Simulation summary

DFT-r2SCAN gives CaMg2S3 (P-3m1, No. 164) a highest phonon frequency of 387 cm-1, a highest longitudinal phonon frequency at gamma of 387 cm-1, a mean phonon frequency of 217 cm-1, a Debye temperature of the mean phonon frequency of 416 K, a widest phonon gap of 0 cm-1 and a zero point energy of 40.3 meV/atom. r2SCAN+rVV10 predicts that CrTeSe4 (P2/m) has a highest phonon frequency of 278 cm-1, a mean phonon frequency of 149 cm-1, a Debye temperature of the mean phonon frequency of 285 K, a widest phonon gap of 0 cm-1, a zero point energy of 27.7 meV/atom and an isochoric specific heat at 298 K of 0.288 J/(g K). r2SCAN+rVV10 predicts that Cu2CrSe4 (I-42m, No. 121) has a highest phonon frequency of 383 cm-1, a highest longitudinal phonon frequency at gamma of 378 cm-1, a mean phonon frequency of 180 cm-1, a Debye temperature of the mean phonon frequency of 345 K, a widest phonon gap of 108 cm-1 and a zero point energy of 33.5 meV/atom. DFT-r2SCAN predicts that rubidium metaarsenite (RbAsO2) (Pbcm, No. 57) has a highest phonon frequency of 856 cm-1, a highest longitudinal phonon frequency at gamma of 856 cm-1, a mean phonon frequency of 275 cm-1, a Debye temperature of the mean phonon frequency of 527 K, a widest phonon gap of 127 cm-1 and a zero point energy of 51.1 meV/atom. DFT-r2SCAN gives LaRhSbO6 (P312) (remark: may be too low, without LO-TO splitting) a highest phonon frequency of 698 cm-1. DFT-r2SCAN gives GeSi (P-6m2, No. 187) a highest phonon frequency of 470 cm-1, a mean phonon frequency of 263 cm-1, a Debye temperature of the mean phonon frequency of 505 K, a widest phonon gap of 33 cm-1, a zero point energy of 49.0 meV/atom and an isochoric specific heat at 298 K of 0.424 J/(g K). DFT-r2SCAN gives PdPtF6 (R-3, No. 148) a highest phonon frequency of 612 cm-1, a highest longitudinal phonon frequency at gamma of 610 cm-1, a mean phonon frequency of 293 cm-1, a Debye temperature of the mean phonon frequency of 562 K, a widest phonon gap of 185 cm-1 and a zero point energy of 54.5 meV/atom. r2SCAN+U predicts that BaInCrF6 (P3m1, No. 156) has a highest phonon frequency of 577 cm-1, a highest longitudinal phonon frequency at gamma of 577 cm-1, a mean phonon frequency of 230 cm-1, a Debye temperature of the mean phonon frequency of 441 K, a widest phonon gap of 93 cm-1 and a zero point energy of 42.8 meV/atom. r2SCAN+rVV10 predicts that Rb2P3 (Fmmm, No. 69) has a highest phonon frequency of 521 cm-1, a mean phonon frequency of 178 cm-1, a Debye temperature of the mean phonon frequency of 341 K, a widest phonon gap of 146 cm-1, a zero point energy of 33.1 meV/atom and an isochoric specific heat at 298 K of 0.431 J/(g K). r2SCAN+rVV10 predicts that germanium ditelluride (GeTe2) (I-42d, No. 122) has a highest phonon frequency of 257 cm-1, a highest longitudinal phonon frequency at gamma of 242 cm-1, a mean phonon frequency of 121 cm-1, a Debye temperature of the mean phonon frequency of 231 K, a widest phonon gap of 58 cm-1 and a zero point energy of 22.4 meV/atom. DFT-r2SCAN predicts that Cs4Zn3F10 (Cmce, No. 64) has a highest phonon frequency of 478 cm-1, a mean phonon frequency of 188 cm-1, a Debye temperature of the mean phonon frequency of 361 K, a widest phonon gap of 11 cm-1, a zero point energy of 35.0 meV/atom and an isochoric specific heat at 298 K of 0.422 J/(g K). DFT-r2SCAN predicts that beta-brass (CuZn) (Pm-3m, No. 221) has a highest phonon frequency of 234 cm-1, a mean phonon frequency of 149 cm-1, a Debye temperature of the mean phonon frequency of 285 K, a widest phonon gap of 0 cm-1, a zero point energy of 27.6 meV/atom and an isochoric specific heat at 298 K of 0.369 J/(g K). Measurements on it find a Debye temperature of 299 K. r2SCAN+U gives KMo5O13 (P21, No. 4) a highest phonon frequency of 860 cm-1, a mean phonon frequency of 363 cm-1, a Debye temperature of the mean phonon frequency of 696 K, a widest phonon gap of 0 cm-1, a zero point energy of 67.5 meV/atom and an isochoric specific heat at 298 K of 0.495 J/(g K). DFT-r2SCAN gives silver orthosilicate (Ag4SiO4) (P42/n, No. 86) a highest phonon frequency of 920 cm-1, a highest longitudinal phonon frequency at gamma of 920 cm-1, a mean phonon frequency of 314 cm-1, a Debye temperature of the mean phonon frequency of 602 K, a widest phonon gap of 287 cm-1 and a zero point energy of 58.4 meV/atom. r2SCAN+rVV10 predicts that NaLi2AcBi2 (P-3m1) has a highest phonon frequency of 332 cm-1, a highest longitudinal phonon frequency at gamma of 325 cm-1, a mean phonon frequency of 155 cm-1, a Debye temperature of the mean phonon frequency of 297 K, a widest phonon gap of 60 cm-1 and a zero point energy of 28.8 meV/atom. DFT-r2SCAN gives M-yttrium orthotantalate (C2/c, No. 15) a highest phonon frequency of 837 cm-1, a highest longitudinal phonon frequency at gamma of 834 cm-1, a mean phonon frequency of 367 cm-1, a Debye temperature of the mean phonon frequency of 705 K, a widest phonon gap of 0 cm-1 and a zero point energy of 68.3 meV/atom. r2SCAN+U+rVV10 gives Al2VCl8 (C2/c, No. 15) a highest phonon frequency of 574 cm-1, a highest longitudinal phonon frequency at gamma of 574 cm-1, a mean phonon frequency of 218 cm-1, a Debye temperature of the mean phonon frequency of 417 K, a widest phonon gap of 91 cm-1 and a zero point energy of 40.5 meV/atom. DFT-r2SCAN gives C2A (Ca2Al2O5) (Fmmm, No. 69) a highest phonon frequency of 905 cm-1, a highest longitudinal phonon frequency at gamma of 905 cm-1, a mean phonon frequency of 403 cm-1, a Debye temperature of the mean phonon frequency of 773 K, a widest phonon gap of 0 cm-1 and a zero point energy of 74.9 meV/atom. r2SCAN+U gives scheelite-type ErCrO4 a highest phonon frequency of 902 cm-1, a highest longitudinal phonon frequency at gamma of 884 cm-1, a mean phonon frequency of 381 cm-1, a Debye temperature of the mean phonon frequency of 732 K, a widest phonon gap of 156 cm-1 and a zero point energy of 70.9 meV/atom. DFT-r2SCAN gives full-Heusler Ni2MnAl a highest phonon frequency of 336 cm-1, a mean phonon frequency of 222 cm-1, a Debye temperature of the mean phonon frequency of 426 K, a widest phonon gap of 43 cm-1, a zero point energy of 41.3 meV/atom and an isochoric specific heat at 298 K of 0.452 J/(g K). DFT-r2SCAN gives IrPTe (P213, No. 198) a highest phonon frequency of 397 cm-1, a highest longitudinal phonon frequency at gamma of 390 cm-1, a mean phonon frequency of 224 cm-1, a Debye temperature of the mean phonon frequency of 430 K, a widest phonon gap of 115 cm-1 and a zero point energy of 41.7 meV/atom. r2SCAN+rVV10 gives wurtzite aluminium antimonide a highest phonon frequency of 338 cm-1, a highest longitudinal phonon frequency at gamma of 337 cm-1, a mean phonon frequency of 199 cm-1, a Debye temperature of the mean phonon frequency of 382 K, a widest phonon gap of 138 cm-1 and a zero point energy of 37.1 meV/atom. As measured, AlSb (F-43m) has a zone-centre LO phonon of 42.1 meV (single crystal, 300 K, p-type, infrared reflectivity) and a Debye temperature of 292 K. DFT-r2SCAN gives double perovskite strontium aluminum niobate a highest phonon frequency of 848 cm-1, a mean phonon frequency of 351 cm-1, a Debye temperature of the mean phonon frequency of 674 K, a widest phonon gap of 113 cm-1, a zero point energy of 65.3 meV/atom and an isochoric specific heat at 298 K of 0.492 J/(g K). r2SCAN+rVV10 predicts that Ag2VF8 (C2/m, No. 12) (remark: has imaginary modes; may be too low, without LO-TO splitting) has a highest phonon frequency of 690 cm-1.